Calculated properties

## rhombohedral Se6 Sn2 Zr1 [R-3, rhombohedral]
vdW-DF-cx results
theoretical band gap Eg: 0.00 eV

## orthorhombic As1 Au1 Rb2 [Cmcm, orthorhombic]
r2SCAN+rVV10 results
theoretical band gap Eg: 1.20 eV

## hexagonal cadmium sulphide, uniaxial strain ∥ [0001]: +2%, transverse dimensions constant
DFT (PBEsol) results
theoretical band gap Eg: 1.01 eV
measured: unstrained CdS (wurtzite, P63mc): band gap = 2.42 eV (at Γ)

## MgCu2SnSe4 [P-42m]
DFT (PBEsol) results
theoretical band gap Eg: 0.00 eV

## hexagonal boron phosphide (BP) [P63/mmc, hexagonal]
hybrid DFT (HSE06) results
theoretical band gap Eg: 0.00 eV
measured: BP (adamantine, F-43m): band gap = 2.0 eV (300 K)

## monoclinic Bi1 F1 O2 Pb1 [P21/m, monoclinic], uniaxial strain ∥ [001]: +1.5%
EV93 results
theoretical band gap Eg: 2.73 eV

## RuNO2F6 [Cmmm], at 1.5 GPa
r2SCAN+D3(BJ) results
theoretical band gap Eg: 1.91 eV

## Rb2K2BeP2 [R-3m]
hybrid DFT (HSE06) results
theoretical band gap Eg: 1.61 eV